DFT results

At the GGA-PBEsol level, Fe6PdNi (#123) (-3% isotropic strain within the (001) plane) (remark: doubtful) shows a D(E) averaged from about 0.2 eV below to about 0.2 eV above EF of 0.943 states/eV per atom and a DOS spin polarization near EF of -58.57 %. At the GGA-PBEsol level, Sc5Al3N8 (#6) (remark: doubtful: it includes the strain energy of another functional's geometry) shows an E_f of -1.77 eV atom⁻¹.